According to HSE06 + spin-orbit coupling, Li$_{2}$BaMg$_{2}$Si$_{2}$ in R-3m, rhombohedral has a S$_{a}$ (undoped, 300 K) of 22 uV/K, a S$_{a}$ (undoped, 600 K) of 21 uV/K, a S$_{a}$ (undoped, 900 K) of 17 uV/K, an undoped c-axis Seebeck coefficient at 300 K of -166 uV/K, an undoped c-axis Seebeck coefficient at 600 K of -155 uV/K and an undoped c-axis Seebeck coefficient at 900 K of -152 uV/K.